Computed values

A neutral missing Si atom (v_Si) in Pt2GeSi (P21/m, no. 11) (32 atoms/cell) was studied in r2SCAN, where its electronic density of states near the Fermi level (within about 0.4 eV) equals 0.244 states/eV per atom.
C14 Laves phase Cd2Yb was studied in PBEsol, where its electronic density of states near the Fermi level (within about 0.4 eV) equals 3.485 states/eV per atom.
Within HSE06, a neutral missing Sn atom (v_Sn) (4-fold site) in Sn3AlZn4Ba2 (P-4m2, no. 115) (30 atoms/cell) is found to have an electronic density of states near the Fermi level (within about 0.4 eV) of 0.276 states/eV per atom.
P substituting for N (site 3 of 3) in Ga2NAs (Pm) (1 in 6) was studied in LDA, where its electronic density of states near the Fermi level (within about 0.4 eV) equals 0.098 states/eV per atom.